Simulation summary

crystal	space group	functional	polycrystalline P-wave velocity [km/s]	polycrystalline shear wave velocity [km/s]	Debye temperature Θ_D from the average sound velocity [K]
orthorhombic ordered AlP0.75As0.25	Amm2, #38	r2SCAN+D4	7.532	4.276	513.7